First-principles data

MnZnSi (I4/mmm)
functional: PET-OMat-S (machine-learned potential)
remark: without LO-TO splitting
highest zone-center phonon frequency: 412 cm⁻¹